First-principles data

According to r²SCAN, In₄Sb₂S₉ [P3̄c1, trigonal] has a mh (∥ ab) of 2.4 m0 and an effective mass of holes in the c direction of 0.62 m0.
At the r²SCAN level, K₂TlYO₄ [P2/m, monoclinic] shows a hole effective mass along b of 1.8 m0, a hole effective mass at 18 degrees from the crystallographic a direction of 1.9 m0 and a m* of holes at 18° from the normal to (001) of 5.0 m0.
At the r²SCAN level, Li₂MnSiS₄ [Pna2₁, orthorhombic] shows a mh* along a of 2.4 m0, a hole effective mass along b of 14 m0 and an effective mass of holes in the c direction of 20 m0.
At the r²SCAN level, Li₄SmDy₃S₈ [R3̄m, rhombohedral] shows a mh (∥ ab) of 2.2 m0 and an effective mass of holes in the c direction of 0.45 m0.